Calculations on the neutral Se vacancy (VSe) (site 3 of 3) in gallium(III) selenide (Ga2Se3) (space group C2/m) (30-atom host supercell) with r2SCAN+D3(BJ) yield a theoretical largest gap near E_F of 1.681 eV and a theoretical electronic gap between occupied and empty levels of 1.681 eV. Experiment gives undoped Ga2Se3 (phase not stated) a band gap of 2.0 eV. Calculations on the (1 1 0) surface plane of Fe4NiAl5 (space group P4/mmm) (6.1 Å thick film) with r²SCAN yield a density of states within about 0.2 eV of the Fermi energy of 0.625 states/eV per atom, a spin polarization around the Fermi energy of -23.95 % and a maximum local spin moment of 2.726 Bohr magnetons. Calculations on Nb on the La site (NbLa) in anti-ThCr2Si2-type La2BiO2 (25% Nb substitution) with MGGAC yield a density of states within about 0.4 eV of the Fermi energy of 0.393 states/eV per atom. Calculations on an ultrathin sheet of YBiO2I2 (space group P4mm) (N = 3 layers) with HSEsol yield a theoretical band-gap energy of 1.82 eV. With HSEsol, we obtain for the (0 0 1) surface plane of WRh3 (space group Pmmn) (9.5 Å thick film) (remark: doubtful: it includes the strain energy of another functional's geometry) a surface energy γ of 2.95 J m⁻². Calculations on the neutral Pd vacancy (VPd) in SrMgPd2Ga (space group I-4m2) (25-atom host supercell) with OFR2 yield a density of states within about 0.4 eV of the Fermi energy of 0.475 states/eV per atom. Calculations on perovskite NaCoF3 with r2SCAN+rVV10 (remark: not the ground state; doubtful: it includes the strain energy of another functional's geometry) yield a ΔH_f of -2.56 eV atom⁻¹. With HSE12s+SOC, we obtain for TaSi (space group Pnma) a volume per atom of 15.1 Å3/atom.